formula, space group, system, method, remark, result
trigonal Ga4TeSeS2, P3m1, -, rVV10, -, lowest ω_opt(Γ) (< 0 if imaginary) 20.33 cm-1
Ni, -, spins alternating (001) planes, GGA-PBEsol, "doubtful: the average over energy may be far from the value at the Fermi level itself, and can even change the other way", DOS within ~0.4 eV of E_F 2.116 states/eV per atom